Calculated properties

amorphous In-Ga-Zn oxide (In:Ga:Zn = 2:1:3), Zn atom (bonded to 4 O; 2.44 Å from the defect) at an O vacancy holding two H (charge +2; as one H on metal and a hydroxyl; the missing O was bonded to 4 In; nearest metals In at 2.2 Å, In at 2.2 Å, In at 2.5 Å, Zn at 3.0 Å and In at 3.1 Å) by DFT (r2SCAN) (remark: such values missed their lab check; a learned potential made the glass; includes a lasting rearrangement of the glass) → ⁶⁷Zn NMR quadrupolar coupling parameter C_Q -21.3 MHz, quadrupolar asymmetry parameter η$_{Q}$ 0.80
amorphous Ga-Zn mixed oxide with a molar Ga-to-Zn ratio of 1:5, Zn atom (with a share of the trapped electrons; neighbours O at 1.94, 2.05 and 2.06 Å; nearest metal Zn at 2.52 Å; 2.62 Å from the defect) at interstitial H (charge -1; as a hydroxyl; nearest metals Ga at 2.2 Å, Ga at 2.5 Å, Zn at 2.6 Å, Zn at 2.6 Å and Zn at 2.9 Å) by DFT (r2SCAN) (remark: such values missed their lab check; a learned potential made the glass; it may ionize in a larger cell; metals trap two of the electrons, and in HSE06 such forms are almost never as stable as charge +1) → ⁶⁷Zn NMR quadrupolar coupling parameter C_Q -12.2 MHz, quadrupolar asymmetry parameter η$_{Q}$ 0.58
amorphous In-Zn mixed oxide with a molar In-to-Zn ratio of 1:1, Zn atom (bonded to 5 O; 2.56 Å from the defect) at interstitial H (charge +1; as a hydroxyl; nearest metals Zn at 2.3 Å, Zn at 2.3 Å, Zn at 2.6 Å, In at 2.6 Å and In at 2.8 Å) by HSE06 on r2SCAN geometries (remark: such values missed their lab check; a learned potential made the glass) → ⁶⁷Zn NMR quadrupolar coupling parameter C_Q 23.7 MHz
amorphous Ga-Zn mixed oxide with a molar Ga-to-Zn ratio of 1:1, Zn atom (bonded to 4 O; to 5 O without the defect; 2.61 Å from the defect) at an O vacancy (charge +2; the missing O was bonded to 2 Ga and 2 Zn; nearest metals Ga at 1.8 Å, Ga at 2.0 Å, Zn at 2.1 Å, Zn at 2.6 Å and Zn at 3.4 Å) by LAK on r2SCAN geometries (remark: such values missed their lab check; a learned potential made the glass) → ⁶⁷Zn NMR quadrupolar coupling parameter C_Q 22.6 MHz
amorphous In-Ga-Zn oxide (In:Ga:Zn = 1:1:4), Zn atom (bonded to 4 O; 3.56 Å from the defect) at an O vacancy with one H 3.4 Å away (charge -1; as H on metal; the missing O was bonded to 1 Ga and 2 Zn; the metals nearest to the vacant site are Zn at 1.6 Å, Zn at 1.7 Å, Zn at 2.1 Å, Zn at 2.2 Å and Zn at 3.3 Å) by DFT (r2SCAN) (remark: such values missed their lab check; a learned potential made the glass; it may ionize in a larger cell; metals trap two of the electrons, and in HSE06 such forms are almost never as stable as charge +1; includes a lasting rearrangement of the glass) → ⁶⁷Zn NMR quadrupolar coupling parameter C_Q 13.9 MHz, quadrupolar asymmetry parameter η$_{Q}$ 0.73
amorphous Ga-Zn mixed oxide with a molar Ga-to-Zn ratio of 1:2, Zn atom (bonded to 3 O; to 4 O without the defect; 2.20 Å from the defect) at an O vacancy (charge 0; the missing O was bonded to 1 Ga and 2 Zn; nearest metals Zn at 1.3 Å, Ga at 1.6 Å, Zn at 2.2 Å, Zn at 3.4 Å and Ga at 3.4 Å) by DFT (r2SCAN) (remark: such values missed their lab check; a learned potential made the glass) → ⁶⁷Zn NMR quadrupolar coupling parameter C_Q 45.4 MHz, quadrupolar asymmetry parameter η$_{Q}$ 0.79
amorphous mixed oxide of indium, gallium and zinc in the atomic proportions 3:1:2, Zn atom (bonded to 4 O; 2.95 Å from the defect) at interstitial H (charge -1; as H on metal; nearest metals Zn at 1.6 Å, Zn at 1.8 Å, Zn at 3.0 Å, Zn at 3.6 Å and Ga at 3.7 Å) by DFT (r2SCAN) (remark: such values missed their lab check; a learned potential made the glass; usually not the lowest form at this charge; includes a lasting rearrangement of the glass) → ⁶⁷Zn NMR quadrupolar coupling parameter C_Q -26.8 MHz, quadrupolar asymmetry parameter η$_{Q}$ 0.56
amorphous mixed oxide of indium, gallium and zinc in the atomic proportions 2:1:2, Zn atom (bonded to 4 O at 1.94 to 2.05 Å) (the lower in coupling of 2 such), defect-free, melt-quenched sample 5 by r2SCAN with semicore states (remark: such values missed their lab check; a learned potential made the glass) → ⁶⁷Zn NMR quadrupolar coupling parameter C_Q 14.4 MHz
amorphous mixed oxide of indium, gallium and zinc in the atomic proportions 1:4:1, Zn atom (bonded to 5 O at 2.02 to 2.14 Å), defect-free, melt-quenched sample 5 by LAK on r2SCAN geometries (remark: such values missed their lab check; a learned potential made the glass) → ⁶⁷Zn NMR quadrupolar coupling parameter C_Q 18.1 MHz
amorphous In-Zn mixed oxide with a molar In-to-Zn ratio of 1:3, Zn atom (bonded to 4 O; 3.42 Å from the defect) at an O vacancy holding two H (charge +2; as one H on metal and a hydroxyl; the missing O was bonded to 1 In and 3 Zn; nearest metals In at 1.9 Å, Zn at 2.2 Å, Zn at 2.2 Å, Zn at 2.3 Å and In at 3.3 Å) by HSE06 on r2SCAN geometries (remark: such values missed their lab check; a learned potential made the glass) → ⁶⁷Zn NMR quadrupolar coupling parameter C_Q 15.7 MHz
amorphous In-Zn oxide (In:Zn = 1:2), Zn atom (bonded to 4 O; to 5 O without the defect; 2.49 Å from the defect) at interstitial H (charge +1; as a hydroxyl; nearest metals Zn at 2.3 Å, Zn at 2.5 Å, Zn at 2.5 Å, In at 2.6 Å and Zn at 2.7 Å) by LAK on r2SCAN geometries (remark: such values missed their lab check; a learned potential made the glass) → ⁶⁷Zn NMR quadrupolar coupling parameter C_Q 23.0 MHz
amorphous mixed oxide of indium, gallium and zinc in the atomic proportions 5:1:6, Zn atom (bonded to 4 O; 2.83 Å from the defect) at an O vacancy (charge 0; the missing O was bonded to 1 In and 2 Zn; nearest metals In at 1.3 Å, Zn at 1.7 Å, Zn at 2.7 Å, Zn at 2.8 Å and Zn at 3.2 Å) by HSE06 on r2SCAN geometries (remark: such values missed their lab check; a learned potential made the glass; includes a lasting rearrangement of the glass) → ⁶⁷Zn NMR quadrupolar coupling parameter C_Q 24.3 MHz
amorphous In-Zn mixed oxide with a molar In-to-Zn ratio of 5:1, Zn atom (bonded to 4 O at 1.90 to 2.07 Å), defect-free, melt-quenched sample 3 by r2SCAN with semicore states (remark: such values missed their lab check; a learned potential made the glass; the sign means little, as η is near 1) → ⁶⁷Zn NMR quadrupolar coupling parameter C_Q 18.2 MHz
amorphous In-Zn oxide (In:Zn = 2:1), Zn atom (bonded to 5 O at 2.02 to 2.12 Å), defect-free, quenched sample 7 by LAK on r2SCAN geometries (remark: such values missed their lab check; a learned potential made the glass) → ⁶⁷Zn NMR quadrupolar coupling parameter C_Q 19.0 MHz
amorphous mixed oxide of indium, gallium and zinc in the atomic proportions 1:2:1, Zn atom (bonded to 4 O at 1.93 to 2.03 Å), defect-free, melt-quenched sample 7 by LAK on r2SCAN geometries (remark: such values missed their lab check; a learned potential made the glass) → ⁶⁷Zn NMR quadrupolar coupling parameter C_Q 17.3 MHz
amorphous mixed oxide of indium, gallium and zinc in the atomic proportions 1:3:2, Zn atom (bonded to 5 O at 1.90 to 2.38 Å), defect-free, melt-quenched sample 6 by LAK on r2SCAN geometries (remark: such values missed their lab check; a learned potential made the glass) → ⁶⁷Zn NMR quadrupolar coupling parameter C_Q -25.9 MHz
amorphous In-Zn mixed oxide with a molar In-to-Zn ratio of 1:5, Zn atom (bonded to 4 O; 2.74 Å from the defect) at interstitial H (charge +1; as a hydroxyl; nearest metals Zn at 2.4 Å, Zn at 2.4 Å, Zn at 2.5 Å, In at 2.7 Å and Zn at 2.7 Å) by DFT (r2SCAN) (remark: such values missed their lab check; a learned potential made the glass) → ⁶⁷Zn NMR quadrupolar coupling parameter C_Q 12.7 MHz, quadrupolar asymmetry parameter η$_{Q}$ 0.53
amorphous In-Ga-Zn oxide (In:Ga:Zn = 2:3:1), Zn atom (bonded to 5 O; 3.63 Å from the defect) at interstitial H (charge +1; as a hydroxyl; nearest metals Ga at 2.6 Å, Zn at 2.6 Å, In at 2.7 Å, In at 2.7 Å and In at 2.7 Å) by HSE06 on r2SCAN geometries (remark: such values missed their lab check; a learned potential made the glass; the structure isn't a minimum in HSE06; includes a lasting rearrangement of the glass) → ⁶⁷Zn NMR quadrupolar coupling parameter C_Q -39.1 MHz
amorphous Ga-Zn mixed oxide with a molar Ga-to-Zn ratio of 2:1, Zn atom (bonded to 4 O; 3.67 Å from the defect) at an O vacancy (charge +2; the missing O was bonded to 2 Ga and 1 Zn; nearest metals Ga at 2.0 Å, Ga at 2.4 Å, Zn at 2.9 Å, Ga at 3.0 Å and Zn at 3.7 Å) by LAK on r2SCAN geometries (remark: such values missed their lab check; a learned potential made the glass; includes a lasting rearrangement of the glass; the sign means little, as η is near 1) → ⁶⁷Zn NMR quadrupolar coupling parameter C_Q 24.4 MHz
amorphous mixed oxide of indium, gallium and zinc in the atomic proportions 3:1:1, Zn atom (with a share of the trapped electrons; neighbours O at 2.00, 2.02 and 2.07 Å; nearest metal In at 2.60 Å; 4.19 Å from the defect) at interstitial H (charge -1; as a hydroxyl; nearest metals Zn at 2.4 Å, In at 2.6 Å, Ga at 2.6 Å, In at 2.7 Å and In at 2.9 Å) by DFT (r2SCAN) (remark: such values missed their lab check; a learned potential made the glass; metals trap two of the electrons, and in HSE06 such forms are almost never as stable as charge +1; includes a lasting rearrangement of the glass; the sign means little, as η is near 1) → ⁶⁷Zn NMR quadrupolar coupling parameter C_Q -16.7 MHz, quadrupolar asymmetry parameter η$_{Q}$ 0.96
amorphous InGaZnO4 (cooled at 270 K/ps), Zn atom (bonded to 3 O and 1 H; to 4 O without the defect; 1.73 Å from the defect) at an O vacancy holding one H (charge -1; as H on metal; the missing O was bonded to 1 In, 1 Ga and 2 Zn; nearest metals Ga at 1.7 Å, Zn at 1.9 Å, In at 2.1 Å, Zn at 2.2 Å and Zn at 3.4 Å) by HSE06 on r2SCAN geometries (remark: such values missed their lab check; a learned potential made the glass; metals trap two of the electrons, and in HSE06 such forms are almost never as stable as charge +1) → ⁶⁷Zn NMR quadrupolar coupling parameter C_Q 32.0 MHz
amorphous mixed oxide of indium, gallium and zinc in the atomic proportions 1:3:6, Zn atom (with a share of the trapped electrons; neighbours O at 1.97, 2.03 and 2.12 Å; nearest metal Zn at 2.53 Å; 1.76 Å from the defect) at an O vacancy holding one H (charge -1; as H on metal; the missing O was bonded to 1 In, 1 Ga and 2 Zn; nearest metals Zn at 1.6 Å, Zn at 1.8 Å, Ga at 2.2 Å, In at 2.3 Å and Zn at 2.6 Å) by HSE06 on r2SCAN geometries (remark: such values missed their lab check; a learned potential made the glass; it may ionize in a larger cell; metals trap two of the electrons, and in HSE06 such forms are almost never as stable as charge +1; the sign means little, as η is near 1) → ⁶⁷Zn NMR quadrupolar coupling parameter C_Q 21.2 MHz, quadrupolar asymmetry parameter η$_{Q}$ 1
amorphous mixed oxide of indium, gallium and zinc in the atomic proportions 3:2:1, Zn atom (with a share of the trapped electrons; neighbours O at 1.94, 2.00 and 2.19 Å; nearest metal Ga at 2.53 Å; 1.48 Å from the defect) at an O vacancy (charge 0; the missing O was bonded to 1 In, 1 Ga and 1 Zn; nearest metals Zn at 1.5 Å, Ga at 1.7 Å, In at 2.5 Å, In at 3.1 Å and Ga at 3.4 Å) by HSE06 on r2SCAN geometries (remark: such values missed their lab check; a learned potential made the glass) → ⁶⁷Zn NMR quadrupolar coupling parameter C_Q 25.4 MHz, quadrupolar asymmetry parameter η$_{Q}$ 0.77
amorphous Ga-Zn oxide (Ga:Zn = 5:1), Zn atom (bonded to 4 O at 2.00 to 2.03 Å), defect-free, quenched sample 8 by r2SCAN with semicore states (remark: such values missed their lab check; a learned potential made the glass) → ⁶⁷Zn NMR quadrupolar coupling parameter C_Q 24.6 MHz